DFT results

Within DFT (PBEsol), Zr_{Sc} (site 2 of 2) in YScAlN3 in P1 (1 in 4) (remark: doubtful: it relaxed to a cell whose proportions differ from the given one's by over 8%) is found to have a substitutional energy of 0.1 eV.

Within DFT (r2SCAN), Zn substituting for Cd in CdS in P-3m1 (1 in 18) (remark: doubtful: it includes the strain energy of another functional's geometry) is found to have a substitutional energy of 0.3 eV.

Within DFT (r2SCAN), Pb_{Sb} in trigonal Cs3Sb2Br9 (1 in 4) is found to have a substitutional energy of -0.1 eV.

Within DFT (PBEsol), B_{C} (next to 3 Mo and 3 Ti) in TiMo3Al2C2 in P3m1 (1 in 8) is found to have a substitutional energy of 0.5 eV.

Within PBE+D3(BJ), In_{Sn} (next to 1 Ge and 3 Si) in ordered Sn0.5Ge0.25Si0.25 in R3m (1 in 14) (remark: doubtful: it includes the strain energy of another functional's geometry) is found to have a substitutional energy of 0.4 eV.

Within DFT (PBE), Zr_{Nb} in ordered LiTa0.5Nb0.5O3 in R3 (1 in 4) is found to have a substitutional energy of 0.9 eV.

Within PET-OMat-S (machine-learned potential), As_{Sn} in AuSn4 in C2/c (1 in 24) is found to have a substitutional energy of 0.4 eV.

Within MACE-MPA-0 (machine-learned potential), Ga_{Sn} in SnSi2O6 in C2 (1 in 4) is found to have a substitutional energy of 0.4 eV.

Bi_{Te} in Cd3Se2Te in P-3m1 (1 in 4) was studied in DFT (PBE), where its substitutional energy equals 0.9 eV.

Within DFT (PBE), Pb_{Ag} in La2IrAgSb2 in R3m (1 in 4) is found to have a substitutional energy of 1.6 eV.

Cd_{Ag} (site 2 of 4) in AgAlTe2 in Pm (1 in 8) was studied in DFT (PBEsol), where its substitutional energy equals -0.4 eV.

Within DFT (PBEsol), Sb_{Si} (site 3 of 5) in Sn2Ge5Si5 in Pm (1 in 10) (remark: doubtful) is found to have a substitutional energy of 0.5 eV.

Within MACE-MPA-0 (machine-learned potential), Sn_{As} in ilmenite-type LiAsO3 (1 in 8) is found to have a substitutional energy of 0.2 eV.

Se_{As} (next to 2 Ge and 1 Si) in a sheet of Ge3Si3P4As2 (1 in 6) was studied in DFT (PBEsol) (remark: doubtful), where its substitutional energy equals 0.5 eV.

F_{N} (site 1 of 3) in Zr6CN3 in R3 (1 in 9) was studied in DFT (PBE), where its substitutional energy equals -0.4 eV.

Se_{As} (site 5 of 6) in ordered In0.875Ga0.125As in Pmm2 (1 in 16) was studied in DFT (PBEsol) (remark: doubtful), where its substitutional energy equals -0.1 eV.

Within SevenNet-l3i5 (machine-learned potential), Bi_{Ge} (next to 1 S and 2 Se) in ordered Sn0.25Ge0.75S0.25Se0.75 in Pm (1 in 12) (remark: doubtful: it includes the strain energy of another functional's geometry) is found to have a substitutional energy of -0.1 eV.

Within MACE-MPA-0+D3(BJ) (machine-learned potential), N substituting for C (site 2 of 6) in SnSi5C6 in P3m1 (1 in 24) is found to have a substitutional energy of -1.2 eV.

Pt_{Au} in L12 AuAg3 in Pm-3m (1 in 8) was studied in DFT (r2SCAN), where its substitutional energy equals 0.1 eV.

Within DFT (PBE), In_{Cd} (site 2 of 2) in ordered Mg0.5Cd0.25Zn0.25O in Cm (1 in 4) is found to have a substitutional energy of 0.1 eV.

Sb substituting for Sn in A15 Zr3Sn in Pm-3n (1 in 8) was studied in MACE-MPA-0 (machine-learned potential), where its substitutional energy equals -0.3 eV.

In substituting for Pb in rock-salt PbSe in Fm-3m (1 in 16) was studied in DFT (PBE) (remark: doubtful), where its substitutional energy equals 0.6 eV.

Ti substituting for Ga in In3GaO6 in R3 (1 in 4) was studied in MACE-MPA-0+D3(BJ) (machine-learned potential), where its substitutional energy equals -3.1 eV.

Within DFT-LDA, Te_{Se} (site 1 of 3) in ordered PtS0.5Se1.5 in P3m1 (1 in 12) (remark: doubtful: it includes the strain energy of another functional's geometry) is found to have a substitutional energy of 0.2 eV.

S_{Se} in CdHg2SeTe2 in P3m1 (1 in 4) was studied in DFT (PBEsol), where its substitutional energy equals 0.2 eV.

Bi substituting for Sn (8-fold site) in Sn2Ge2SeTe3 in Pm (1 in 8) was studied in DFT (PBEsol) (remark: doubtful: it includes the strain energy of another functional's geometry), where its substitutional energy equals 0.6 eV.

Within revPBE, Mo substituting for Nb in TiNbCo4 in F-43m (1 in 4) (remark: doubtful: it includes the strain energy of another functional's geometry) is found to have a substitutional energy of 0.8 eV.

Al_{Ge} in orthorhombic NiGe (1 in 16) was studied in DFT-LDA (remark: doubtful: it includes the strain energy of another functional's geometry), where its substitutional energy equals -0.5 eV.

Within PET-MAD-S 1.6 (machine-learned potential), S_{Te} (site 1 of 2) in ordered ZnSe0.5Te0.5 in P2 (1 in 6) is found to have a substitutional energy of -0.7 eV.

Within PBE+D3, Sb_{Ge} in α-cristobalite GeO2 in P4_12_12 (1 in 8) (remark: doubtful: it includes the strain energy of another functional's geometry) is found to have a substitutional energy of 2.1 eV.

Co_{Au} (site 1 of 2) in Cs4AgAu3O4 in Fmm2 (1 in 9) was studied in r2SCAN+rVV10 (remark: doubtful: it includes the strain energy of another functional's geometry), where its substitutional energy equals -0.1 eV.

Within PBE+D3(BJ), I_{Te} in ordered GaTe0.5Se0.5 in R3m (under -1% of biaxial strain in the (0001) plane (on the ordered crystal's own axes), 1 in 7) is found to have a substitutional energy of 0.5 eV.